Computed values

Task: estimate the HSE06 result for KReO4 (I41/a).
Answer: calculated least direct gap 5.62 eV

Task: estimate the HSE06 result for NaLiCuSb (F-43m, No. 216).
Answer: calculated least direct gap 1.28 eV

Q: What does HSE06 give for LiCu2SbS4 (I-4, No. 82)?
A: The calculated least direct gap is 1.46 eV, the density is 3.94 g/cm³ and the energy above competing phases is 8 meV/atom.

Q: What does HSE06 give for HgTa2O6 (P-31m, No. 162)?
A: The calculated least direct gap is 3.85 eV.

Task: estimate the HSE06 result for YCuMgSe2S (Cmcm).
Answer: calculated least direct gap 2.24 eV, density 5.20 g/cm³ and energy above competing phases 56 meV/atom

Task: estimate the HSE06 result for AgHg2AuO4 (P-1, No. 2).
Answer: calculated least direct gap 1.66 eV

Task: estimate the HSE06 result for Li3(BF4)F2 (C2, No. 5).
Answer: calculated least direct gap 9.26 eV and density 2.02 g/cm³

Q: What does HSE06 give for TlAuI2 (I4/mcm, No. 140)?
A: The calculated least direct gap is 2.45 eV, the density is 6.74 g/cm³ and the energy above competing phases is 11 meV/atom.

Q: What does HSE06 give for YAgS2 (R3m, No. 160)?
A: The calculated least direct gap is 3.34 eV.

Q: What does HSE06 give for NaSr2Ni2N3 (I4/mmm)?
A: The calculated least direct gap is 1.10 eV.

Task: estimate the HSE06 result for potassium lanthanum fluoride (R-3m, No. 166).
Answer: calculated least direct gap 8.73 eV

Q: What does r2SCAN give for LiHS (Cmc21)?
A: The calculated least direct gap is 4.23 eV.